Simulation summary

MgZn₂Te₃(110) surface (Cmc2₁, orthorhombic), t_film = 12.8 Å
functional: HSE
calculated E_g (direct): 2.886 eV